Simulation summary

CoGa2Al6 (space group P-62m, #189), (10-10)-oriented surface, 5.9 Å film
functional: r2SCAN
surface energy per unit area: 1.0 J m⁻²

Ca2CuF8 (space group C2/m, #12), (100)-oriented surface, 4.4 Å film
functional: r2SCAN
surface energy per unit area: 0.7 J m⁻²

PdTl2 (space group I4/mcm, #140), (101)-oriented surface, 8.7 Å film
functional: HSEsol+SOC
remark: doubtful: it includes the strain energy of another functional's geometry
surface energy per unit area: 0.7 J m⁻²

Ti5Ru3 (space group P4/mmm, #123), (110)-oriented surface, 8.6 Å film
functional: SOGGA
remark: doubtful: it includes the strain energy of another functional's geometry
surface energy per unit area: 2.6 J m⁻²

LuPb2 (space group I4/mmm, #139), (100)-oriented surface, 11.5 Å film
functional: PET-OMAD-S (machine-learned potential)
surface energy per unit area: 0.7 J m⁻²

Sn3Se4 (space group C2/m), (001) surface, 6.2 Å film
functional: vdW-DF2
remark: doubtful: it includes the strain energy of another functional's geometry
surface energy per unit area: 0.4 J m⁻²

CdHfF6 (space group Fm-3m, #225), (001)-oriented surface, 12.6 Å film
functional: r2SCAN+D3(BJ)-ATM
surface energy per unit area: 0.4 J m⁻²

Mg3Hf2TaN6 (space group C2/m), (100) surface, 13.3 Å film
functional: r2SCAN
surface energy per unit area: 1.3 J m⁻²

PdPtGe (space group P63mc), (10-10) surface, 3.5 Å film
functional: r2SCAN
surface energy per unit area: 1.5 J m⁻²

ZrPt7Ge2 (space group I4/mmm, #139), (100)-oriented surface, 4.0 Å film
functional: mBEEF
remark: doubtful: it includes the strain energy of another functional's geometry
surface energy per unit area: 1.9 J m⁻²

ScW (space group P4/nmm, #129), (001)-oriented surface, 22.5 Å film
functional: HSE06
remark: doubtful: it includes the strain energy of another functional's geometry
surface energy per unit area: 0.8 J m⁻²

BaSnNb2O8 (space group C2/m, #12), (110)-oriented surface, 10.0 Å film
functional: r2SCAN+SOC
remark: doubtful: it includes the strain energy of another functional's geometry
surface energy per unit area: 0.8 J m⁻²